Computed values

r2SCAN+rVV10 predicts that the 193Ir Mössbauer spectrum of monoclinic IrI3 in C2/m, #12 has an Ir Mössbauer isomer shift with respect to iridium metal of -1.46 mm/s.
r2SCAN meta-GGA gives the 193Ir Mössbauer spectrum of orthorhombic La2Mg4RuIr in Amm2, #38 an Ir Mössbauer isomer shift with respect to iridium metal of 1.75 mm/s.